First-principles data

Task: estimate the EAM (force field) result for the Co₄NiCu (11-20) surface in P3m1 (slab thickness = 4.9 Å).
Answer: surface energy 2.13 J/m2

Q: What does PET-OMat-S (machine-learned potential) give for the Pd₃Te₂ (010) surface in Ibam (slab thickness = 16.4 Å)?
A: The surface energy is 0.27 J/m2.

Task: estimate the LDA result for the (10-10) surface of Pd5Zn in P-62m (8.2 Å film) (remark: doubtful: it includes the strain energy of another functional's geometry).
Answer: surface energy 2.33 J/m2

Q: What does HSE06 give for the (11-20) surface of Ba2SrZn2Ga2 in R-3m (6.7 Å film) (remark: doubtful: it includes the strain energy of another functional's geometry)?
A: The surface energy is 0.60 J/m2.

Q: What does r²SCAN give for the FeZn₂ (110) surface in I4/mmm (slab thickness = 5.5 Å)?
A: The surface energy is 1.56 J/m2.

Q: What does LDA give for the LaIrSbO (100) surface in P4/nmm (slab thickness = 12.6 Å) (remark: doubtful: it includes the strain energy of another functional's geometry)?
A: The surface energy is 1.24 J/m2.

Q: What does HSE06 give for the TiNbO₄ (100) surface in Pmma (slab thickness = 7.8 Å) (remark: doubtful: it includes the strain energy of another functional's geometry)?
A: The surface energy is 0.40 J/m2.

Task: estimate the PET-MAD-S 1.6 (machine-learned potential) result for the (11-20) surface of LaRu in P63/mmc (4.9 Å film).
Answer: surface energy 0.87 J/m2

Q: What does rev-vdW-DF2 give for the Ti₂Nb₂CN₃ (110) surface in P4mm (slab thickness = 10.8 Å) (remark: doubtful: it includes the strain energy of another functional's geometry)?
A: The surface energy is 1.62 J/m2.

Task: estimate the r²SCAN result for the Ti₃IrCo₂ (101) surface in P4/mmm (slab thickness = 8.4 Å) (remark: doubtful: it includes the strain energy of another functional's geometry).
Answer: surface energy 2.56 J/m2

Task: estimate the r²SCAN result for the Pd₅Sn (100) surface in C2/m (slab thickness = 4.1 Å).
Answer: surface energy 1.67 J/m2

Task: estimate the r2SCAN+rVV10 result for the MnFeB₂ (010) surface in Amm2 (slab thickness = 8.7 Å).
Answer: surface energy 3.64 J/m2